First-principles data

| formula | symmetry | case | theory | remark | change in the relaxed work of separation per C atom (its segregation energy from the crystal to the new surface, negative if it embrittles) [eV] | relative change in the relaxed work of separation (from the pure crystal's) [%] | relaxed work of separation (both faces together) [J/m²] |
|---|---|---|---|---|---|---|---|
| CoSi2 (cobalt disilicide) | Fm-3m, No. 225 | cleavage along a (111) plane doped with C at Si sites, fluorite (C1) structure, 2.05 C atoms/nm², i.e. 1 per 4 primitive cells of the cleavage plane, no net charge in the cell, fracture between atomic planes separated by 1.53 Å, both surfaces terminated by Si | r²SCAN+rVV10 on r²SCAN geometries | not checked against measurements; r2SCAN probably overstates the clean faces' magnetism | -0.77 | -6.6 | 3.59 |